Simulation summary

Formula & Space group & Case & Method & Computed band-gap energy [eV] & measured \\
\hline
cubic SrF2 & Fm-3m & - & HSE06 & 8.8 & - \\
cesium gold antimonide Cs$_5$AuSb$_2$ & R$\bar{3}$m, No. 166 & - & HSE06@PBE & 1.3 & - \\
KY3S3TeSe & P-6 & - & PBE & 1.1 & - \\
AsNb$_2$P$_3$Ta$_2$ & C2, No. 5 & [100] axis strained uniaxially by -1% & r²SCAN & 0.0 & - \\
molybdenum disulfide & - & atomically thin sheet & revPBE & 1.5 & - \\
YLuAl2O6 & P-3m1 & - & HSE06@PBE & 5.4 & - \\
tetragonal SrSnO3 & I4/mcm & - & HSEsol & 3.0 & SrSnO3 (perovskite, Pnma): optical gap 4.06 eV \\
MoTe2 & - & sheet, +4% biaxial strain in its plane & HSE06 & 1.4 & - \\
rock-salt BaSe & Fm-3m & - & PBE & 1.9 & band gap 3.7 eV \\
copper aluminum titanium oxide CuAlTi$_2$O$_6$ & R3, No. 146 & +2.4% biaxial strain parallel to (0001) & HSEsol & 2.2 & - \\
GeBiSbTe4 & P2/m & +3% biaxial strain in the (100) plane, other dimensions held & LDA & 0.0 & unstrained GeBiSbTe4 (trigonal, R-3m): band gap 0.2 eV \\
SSeSn & - & atomically thin sheet & PBE & 0.9 & - \\